| Formula | Space group | System | Theory | Remark | Result |
|---|---|---|---|---|---|
| pristine (10$\bar{1}$0) face of AlN | - | ordered monolayer of the alcohol C8H18O (R-OH → RO* + H*, R = octyl, H* on a surface anion), 2.59 molecules per nm², 2 per cell | r²SCAN+rVV10 on rev-vdW-DF2 geometries | this kind of calculation missed its lab check; such changes were mostly too negative | Φ$_{coated}$ − Φ$_{uncoated}$ (step in E$_{vac}$ at zero band bending) -0.32 eV |
| α-AlF3(01-12) at its fivefold site | - | ligand transfer F* + SiCl3(CH3) → Cl* + SiFCl2(CH3), which hands Cl to a top Al atom (originally bonded to 5 F), 1.92 nm² cell | r²SCAN+rVV10 | this method missed its lab check on barriers; a more strongly bound state lies off this path; the ligand ends on another atom | overall energy barrier, desorption included (largest energy rise from any state to any later state) 0.69 eV |
| O interstitial (O_i) near the interface, o-Hf$_{0.5}$Zr$_{0.5}$O$_{2}$(100) on a-SiO$_{2}$ | - | 0.1 Å into the orthorhombic Hf0.5Zr0.5O2 from interface 1, bonded to 2 Hf + 1 Zr at charge +1, bonded to 1 Hf + 1 Si + 1 Zr at charge -2 | hybrid DFT (HSE06) | one site in one model; the defect moves or rebonds away from this site | M$_{tot}$ (spin) for charge state -2 0.00 Bohr magnetons; shortest bond length of the O atom, to Si, charge state -2 1.631 Å; partial charge of the oxygen atom from intrinsic atomic orbitals, charge state -2 -0.83 e |
| Q³ α-cristobalite SiO$_{2}$(101) surface (4.9 SiOH nm⁻²) | - | band of the O-H stretch of weakly hydrogen-bonded OH bonded to Al and Si (one mode per cell) at the reacting site after the step O-SiMe3* + AlMe2(OiPr) → O-AlMe(OiPr)* + SiMe4 (earlier: SiMe3(NMe2) binds at O-H and loses NMe2 as HNMe2), 1.6 nm² cell | DFT-PBEsol | not checked against measurements; the product may have lower forms; rough, from few k-points | in-plane IR intensity per cell (x + y) 650 km/mol |
| interstitial O in amorphous In-Ga-Zn-O with an In:Ga:Zn atomic ratio of 2:1:1 | - | - | DD-PBE0 | a learned potential made the glass; not checked against measurements, and a related check on crystals missed | std. dev. of the charge-state transition level ε(0/-2) over sites 0.19 eV; standard deviation across defect sites of the 0/-2 thermodynamic transition level measured from the valence band edge 0.17 eV |
| one additional O atom incorporated in an amorphous NbN matrix | - | mean over cells, at the highest saddle of the easiest endless path | DFT (r2SCAN) | a learned potential made the glass | first-neighbour distance of O 2.07 Å; N$_{c}$ of O 5.3 |
| H-terminated Si(110) (one H per surface Si atom) | - | reaction Si-H* + AlMe3 → Si-AlMe2* + CH4 (ligand exchange on a hydrogen-ended surface), 1.25 nm² cell | transition-state theory on HSE06-D3(BJ)//r²SCAN+rVV10 with a CCSD(T) cluster correction | not checked against measurements | base-10 logarithm of the forward reaction rate (s⁻¹ per vacant site) for the gaseous reactant at 1 Torr and 100 °C -13.1; base-10 logarithm of the forward reaction rate (s⁻¹ per vacant site) for the gaseous reactant at 1 Torr and 200 °C -10.3; base-10 logarithm of the forward reaction rate (s⁻¹ per vacant site) for the gaseous reactant at 1 Torr and 300 °C -8.5; base-10 logarithm of the forward reaction rate (s⁻¹ per vacant site) for the gaseous reactant at 1 Torr and 400 °C -7.1; lg(k/s⁻¹) for passage over the barrier from the adsorbed state at 100 °C -6.2; lg(k/s⁻¹) for passage over the barrier from the adsorbed state at 200 °C -2.2 |
| La_Ti substitution in amorphous HfO$_{2}$ and amorphous SiO$_{2}$ stacked between TiN(001) electrodes with 1.7 more O atoms per nm² | - | 0.6 Å from the electrode's outer plane at interface 1 (with the amorphous HfO2), at a site bonded to 5 N + 1 O, 8.6×10¹³ per cm² | LAK | one site in one model | Bader charge on La 1.85 e |
| o-hafnium oxide | Pca2$_{1}$ | defect pair of a zirconium-on-hafnium substitution and a carbon-on-oxygen substitution ($\mathrm{Zr_{Hf}}$–$\mathrm{C_{O}}$), charge +1, spin 1/2, on the O site with 4 Hf at a mean 2.18 Å, about C1 symmetry, nucleus: O with 2 Hf at 2.03 to 2.08 Å and 1 Zr at 2.24 Å, 2.56 Å from the atom with the most spin | hybrid DFT (HSE06) | the electron may be partly the host's own | net p-electron spin within the atom's projector augmented-wave sphere 0.029 electrons |
| amorphous In-Ga-Zn oxide (In:Ga:Zn = 1:1:2) | - | O atom (bonded to 1 In and 2 Ga; 2.58 Å from the defect) at an O vacancy (charge 0; the missing O was bonded to 1 In, 1 Ga and 2 Zn; nearest metals Ga at 1.6 Å, In at 1.6 Å, Zn at 2.7 Å, Zn at 2.9 Å and Ga at 3.1 Å) | LAK on r²SCAN geometries | such values missed their lab check; a learned potential made the glass | nuclear quadrupole coupling constant C_Q of ¹⁷O 5.70 MHz |
| Sn adatom on free-standing 1H-MoTe$_{2}$ monolayer with a Mo monovacancy | - | where it lands | r²SCAN+rVV10 | - | Q$_{B}$(Sn) 0.56 e; Hirshfeld moment on Sn 0.00 Bohr magnetons; net spin magnetization 0.0 Bohr magnetons; shortest Sn–Te interatomic distance 2.82 Å |
| MoOBr* dissociation to MoBr* and O* on Mo/Si-terminated t-MoSi$_{2}$(110) | - | - | r²SCAN+rVV10//rev-vdW-DF2 | the same calculation in rev-vdW-DF2 missed its lab check; the saddle has no imaginary mode on a rigid slab | energy barrier for the surface reaction from the adsorbed initial state 1.39 eV |
| ScAl | Pm-3m | interstitial Ar, most stable site, Ar next to 2 Al and 4 Sc, host Al displaced off the lattice sites | DFT (r2SCAN) | - | d$_{min}$(Ar-Al) 2.41 Å; d$_{min}$(Ar-Sc) 2.53 Å; Ar offset from the closest perfect-lattice Al position (a vacancy) 1.69 Å |
| sphalerite-type GaN with Sb occupying 16.7% of the cation sublattice | - | stress-free, one quasi-random Ga40Sb8N48 cell | HSE06 on r²SCAN+rVV10 geometries | not checked against measurements | valence-band-edge shift from the wurtzite phase, referenced to the anions -0.36 eV; lowest unoccupied level relative to that of the wurtzite phase, aligned at the anions -0.09 eV |
| a single Sb adatom on bare ZrN(100) | - | - | r²SCAN+rVV10 | the program warned about an electronic state | nearest-neighbour distance to Zr at the saddle point for the most facile hop 2.98 Å; vertical distance above the clean surface's outermost atom at the saddle of the minimum-barrier hop 2.55 Å; Bader charge at the saddle point of the lowest-barrier hop -0.84 e; size of the adatom's Hirshfeld spin moment at the activated state of the easiest hop 0.77 Bohr magnetons |
| beta-gallium oxide | - | defect pair of the oxygen self-interstitial and an indium-on-gallium substitution ($\mathrm{O_{i}}$–$\mathrm{In_{Ga}}$), charge -1, spin 1/2, on the Ga site with 6 O at a mean 2.00 Å, about C1 symmetry, nucleus: Ga with 6 O at 1.85 to 2.10 Å, 3.36 Å from the atom with the most spin | hybrid DFT (HSE06) | this charge is never the stable one | C$_{Q}$(⁶⁹Ga) -25.6 MHz; electric field gradient asymmetry parameter 0.11; net spin within the atom's Voronoi cell -0.002 electrons; PAW-sphere s spin population of the atom -0.001 electrons; net p-electron spin within the atom's projector augmented-wave sphere -0.001 electrons; d contribution to the site's PAW-sphere spin magnetisation 0.001 electrons |